1. FeC6O2N6H8 (C2/m): r²SCAN+rVV10 and HSE06 strongest infrared line wavenumber 3278 cm-1, integrated intensity of the strongest infrared absorption band 4896 km/mol, total infrared absorption intensity 12135 km/mol, highest polar LO phonon frequency 3343 cm-1
2. CaY2Te2Se2 (P2/m), at 300 K: r²SCAN+rVV10 50% thermal conductivity accumulation frequency at 100 nm grain size 61 cm-1, 90% thermal conductivity accumulation frequency at 100 nm grain size 146 cm-1